Simulation summary

crystal	symmetry	method	result
Hf$_2$NiPdCu$_2$In$_2$	P$\bar{4}$m2, #115	DFT-r2SCAN	elastic constant (C11) 238 GPa; elastic constant (C12) 74.3 GPa; elastic constant (C13) 132 GPa; elastic constant (C33) 180 GPa; elastic constant (C44) 83.8 GPa; elastic constant (C66) 27.6 GPa
PaAs	Fm-3m	DFT-r2SCAN	elastic constant (C11) 314 GPa; elastic constant (C12) 27.4 GPa; elastic constant (C44) 34.5 GPa